Simulation summary

Compound  Space group  Case  Method  Remark  Result
MgZnO2  P3m1  +3% uniaxial strain along [11-20]  r²SCAN  -  elastic strain energy 3.962 meV atom⁻¹; uniaxial stress (+ tensile, − compressive) 3.552 GPa
CdHgSTe  P3m1  +2% biaxial strain in the (0001) plane, other dimensions held  PW91  -  elastic strain energy 7.620 meV atom⁻¹; mean biaxial stress (tension positive) 1.820 GPa
C40 TaSi2  P6422  [1-100] axis strained uniaxially by -1.5%  PET-OMAD-S (machine-learned potential)  -  elastic strain energy 3.124 meV atom⁻¹; uniaxial stress (+ tensile, − compressive) -4.787 GPa
NbSeTe  -  two-dimensional (2D) nanosheet, under an in-plane biaxial strain of -1%  MACE-MPA-0 (machine-learned potential)  -  elastic strain energy 2.244 meV atom⁻¹; avg. in-plane σ2D (tension > 0) -0.988 N/m
TaWMo  Fmm2  +3% biaxial (001) strain at constant perpendicular cell length  EAM (force field)  -  elastic strain energy 49.27 meV atom⁻¹; mean biaxial stress (tension positive) 14.84 GPa
CdZn2S2Se  I-4m2  +2% uniaxial strain along [100], other dimensions held  Stillinger-Weber (force field)  -  elastic strain energy 3.492 meV atom⁻¹; uniaxial stress (+ tensile, − compressive) 2.477 GPa
Sr2ZrSnO6  P4/m  (110) in-plane biaxial strain of -0.5%  PET-OMat-S (machine-learned potential)  -  elastic strain energy 0.724 meV atom⁻¹; mean biaxial stress (tension positive) -1.657 GPa
K2AgAlCl6  Fm-3m  (001) in-plane biaxial strain of +0.8%  PET-MAD-S 1.6+D3(BJ) (machine-learned potential)  -  elastic strain energy 0.637 meV atom⁻¹; mean biaxial stress (tension positive) 0.504 GPa
In6WO12  R-3  (0001) in-plane biaxial strain of +3%  PET-OMat-S+D3(BJ) (machine-learned potential)  -  elastic strain energy 15.60 meV atom⁻¹; mean biaxial stress (tension positive) 6.235 GPa
CdHgS2  P-4m2  (001) in-plane biaxial strain of -2.25%  GGA-PBEsol  -  elastic strain energy 3.853 meV atom⁻¹; mean biaxial stress (tension positive) -1.068 GPa
Si3CGe2  P3m1  +0.75% biaxial strain in the (0001) plane  PET-OMat-S (machine-learned potential)  -  elastic strain energy 1.162 meV atom⁻¹; mean biaxial stress (tension positive) 1.344 GPa
Ta3W2C5  R-3m  (0001) in-plane biaxial strain of +1.5%  PET-MAD-S 1.6 (machine-learned potential)  -  elastic strain energy 6.199 meV atom⁻¹; mean biaxial stress (tension positive) 6.242 GPa
Sc2InN3  Immm  -2.4% biaxial strain in the (001) plane  GGA-PBEsol  -  elastic strain energy 19.25 meV atom⁻¹; mean biaxial stress (tension positive) -11.10 GPa
anti-Ruddlesden-Popper Sr4P2O  I4/mmm  +4.5% biaxial strain in the (001) plane  GGA-PBE  doubtful  elastic strain energy 32.97 meV atom⁻¹
rocksalt TiN  -  [001] axis strained uniaxially by +1%  MEAM (force field)  -  elastic strain energy 1.623 meV atom⁻¹; uniaxial stress (+ tensile, − compressive) 5.338 GPa
WS3  Pm-3m  +2.4% biaxial strain in the (111) plane, other dimensions held  r²SCAN  -  elastic strain energy 18.80 meV atom⁻¹; mean biaxial stress (tension positive) 4.819 GPa
Sb2STe2  C2/m  +2.25% shear deformation between [010] and [100]  PET-OMat-S+D3(BJ) (machine-learned potential)  -  elastic strain energy 1.130 meV atom⁻¹; shearing stress (τ) 0.560 GPa
HfZrS2Se2  -  two-dimensional (2D) nanosheet, under an in-plane biaxial strain of +3%  GGA-PBEsol  -  elastic strain energy 18.98 meV atom⁻¹; avg. in-plane σ2D (tension > 0) 2.441 N/m
Tl3ClBr2  P-6m2  +3.38% shear deformation between [0001] and [1-100]  MACE-MPA-0 (machine-learned potential)  -  elastic strain energy 1.200 meV atom⁻¹; shearing stress (τ) 0.296 GPa
Li2TaNbO6  C2  [010] axis strained uniaxially by +0.5%  SevenNet-l3i5+D3(BJ) (machine-learned potential)  -  elastic strain energy 0.146 meV atom⁻¹; uniaxial stress (+ tensile, − compressive) 0.771 GPa
ThCo3  R-3m  (0001) in-plane biaxial strain of +1%  PET-OMat-S (machine-learned potential)  -  elastic strain energy 2.152 meV atom⁻¹; mean biaxial stress (tension positive) 2.279 GPa
CdZn5S3Se3  Cm  -1% biaxial strain in the (001) plane  Stillinger-Weber (force field)  -  elastic strain energy 1.686 meV atom⁻¹; mean biaxial stress (tension positive) -1.235 GPa
BaCaTi2O6  P4/mmm  +4.5% biaxial strain in the (001) plane  LDA  doubtful: it includes the strain energy of another functional's geometry  elastic strain energy 75.10 meV atom⁻¹
2H-Ag  -  (10-10) in-plane biaxial strain of -1.2%  PET-OMat-S (machine-learned potential)  -  elastic strain energy 1.811 meV atom⁻¹; mean biaxial stress (tension positive) -1.327 GPa
TiWO5  Amm2  +2.4% biaxial strain in the (001) plane  GGA-PBEsol  -  elastic strain energy 22.93 meV atom⁻¹; mean biaxial stress (tension positive) 11.65 GPa
TaN  I41md  (001) in-plane biaxial strain of -2%  GGA-PBEsol  -  elastic strain energy 24.44 meV atom⁻¹; mean biaxial stress (tension positive) -19.01 GPa
FePtNi2  Pmma  +2.4% uniaxial strain along [100], other dimensions held  EAM (force field)  -  elastic strain energy 5.434 meV atom⁻¹; uniaxial stress (+ tensile, − compressive) 5.978 GPa
Ni3In2Bi2  C2/m  (010) in-plane biaxial strain of -1.2%  MACE-MPA-0 (machine-learned potential)  -  elastic strain energy 1.493 meV atom⁻¹; mean biaxial stress (tension positive) -1.040 GPa
GaAl2N3  Immm  (001) in-plane biaxial strain of +2%  GGA-PBE  -  elastic strain energy 12.55 meV atom⁻¹; mean biaxial stress (tension positive) 11.09 GPa
Ni3Fe  I4/mmm  [110] axis strained uniaxially by +1.5%  EAM (force field)  -  elastic strain energy 2.901 meV atom⁻¹; uniaxial stress (+ tensile, − compressive) 5.492 GPa
CaLa2S4  I-42d  +2% biaxial (001) strain at constant perpendicular cell length  SevenNet-0 (machine-learned potential)  -  elastic strain energy 7.919 meV atom⁻¹; mean biaxial stress (tension positive) 2.523 GPa
WTiO4  P-421m  (001) in-plane biaxial strain of +4.5%  CHGNet 0.3.0 (machine-learned potential)  doubtful: it relaxed to a cell whose proportions differ from the given one's by over 8%  elastic strain energy 17.27 meV atom⁻¹; mean biaxial stress (tension positive) 6.935 GPa